Computed values

1. rhombohedral TiSeTe (#160): PBE+D3(BJ) heat of formation -0.8 eV/atom
2. trigonal ordered MoS0.75Se1.25 (#156): HSE06@PBE calculated maximum gap around the Fermi energy 0.728 eV, calculated energy separation between the highest filled and lowest empty states 0.728 eV
3. rhombohedral CdSiSeTe2 (#160), 2D slab, 2 layers thick: DFT-LDA (remark: doubtful) electron work function 4.8 eV
4. monoclinic titanium orthosilicate (#3), gallium on the silicon site (site 2 of 2), 1 out of 6: DFT (PBEsol) total spin magnetic moment of the cell 0.999 μ_B, maximum spin magnetic moment on a single atom 0.137 μ_B
5. Li2AgPb, (110)-cut slab, thickness ~9 Å, Sb replacing the outermost Pb atoms: DFT-LDA N(E) within ~0.2 eV of EF 0.271 states/eV per atom
6. trigonal Sc2Ge2S5 (#164), chlorine on the sulfur site (next to 3 Ge and 3 Sc), 1 out of 20: rev-vdW-DF2 (remark: doubtful: the moment doesn't fit the electron count, so bands are partly filled on this k-mesh) total spin magnetic moment of the cell 0.556 μ_B, maximum spin magnetic moment on a single atom 0.037 μ_B
7. (110) zinc-blende indium(III) phosphide surface (#216), 4.2 Å slab: PBEsol+D3(BJ) electron affinity χ 3.7 eV; vs lab value: electron affinity = 4.38 eV (single crystal, (110) face, photoelectric threshold minus gap)
8. monoclinic AlInGa4P4As2 (#8): DFT (PBEsol) average volume per atom 22 Å3/atom
9. (0001) hexagonal lithium bismuthide surface (#194), 16.9 Å slab: DFT (PBEsol) valence band maximum below the vacuum level 3.0 eV; vs lab value: Li3Bi (Fm-3m): ionisation energy = 3.6 eV (photoemissive threshold)
10. monoclinic magnesium metagermanate (#12): rigid-ion Morse (force field) shear modulus (VRH average) 66.72 GPa, E_VRH 169.6 GPa, ν (Hill average) 0.271, longitudinal wave velocity of the polycrystalline aggregate 6.995 km/s, transverse sound velocity vt of the polycrystalline aggregate 3.919 km/s, θD from the mean sound velocity 582.5 K; vs lab value: MgGeO3 (ilmenite structure, R-3): longitudinal speed of sound = 7.97 km/s (polycrystal), transverse speed of sound = 4.21 km/s (polycrystal)
11. antifluorite lithium sulphide (#225), cadmium on the lithium site, 1 out of 32: PET-OMat-S (machine-learned potential) substitution energy 2.4 eV
12. B1 lithium chloride: r2SCAN meta-GGA heat of formation -2.1 eV/atom; vs lab value: formation enthalpy = -97.7 kcal/mol (single crystal, 298 K)